Simulation summary

formula & space group & method & energy of mixing from MgZnSnO4 and MgZnSiO4 in the Imma structure [meV/atom] \\
\hline
SnZn₂Mg₂SiO₈ & Imm2 & DFT (PBEsol) & 27.30 \\